At the r2SCAN+rVV10 level, RbThS2F (space group P21/m, No. 11) shows a S 3p PDOS per atom integrated over occupied states of 4.7, a band center ε_3p − E_VBM of occupied S states of -0.85 eV, a F 2p PDOS per atom integrated over occupied states of 5.5 and a band center ε_2p − E_VBM of occupied F states of -4.10 eV.

According to r2SCAN meta-GGA, Ta3VC2As2 (space group P3m1, No. 156) has a calculated E_g of 0.0 eV.